Simulation summary

Sr7Ag2Al12O24 (R3m) was studied in DFT (r2SCAN), where its ΔEf equals -3.0 eV/atom.
Within r²SCAN+rVV10, Nb2SiI2 (P-3m1) is found to have a ΔEf of -0.4 eV/atom.
CaTi2Al14Si6 (Fd-3m) was studied in DFT-PBEsol, where its ΔEf equals -0.1 eV/atom.
Within r²SCAN+rVV10, BaAlGe (P-6m2) is found to have a ΔEf of -0.6 eV/atom.
Ca(OCN)2 (C2/m) was studied in rev-vdW-DF2, where its ΔEf equals -1.2 eV/atom.
Within DFT (r2SCAN), K3NpO4(OH)2 (Pccn) is found to have a ΔEf of -2.1 eV/atom.
tetragonal KSbF6 (P42/mcm) was studied in r²SCAN+rVV10, where its ΔEf equals -2.8 eV/atom.
Within r²SCAN+rVV10, RbBa2LuS4 (Cmmm) is found to have a ΔEf of -2.2 eV/atom.